Simulation summary

With hybrid DFT (HSE06), we obtain for indium-site vanadium in ordered In0.25Al0.75P (P-43m) (alloy with an ordered atomic arrangement) a distance from the V atom to its nearest neighbour, P (charge 0) of 2.40 Å, a displacement of the V atom from the lattice site (charge 0) of 0.01 Å, a distance from the V atom to its nearest neighbour, P (charge -1) of 2.44 Å and a displacement of the V atom from the lattice site (charge -1) of 0.10 Å.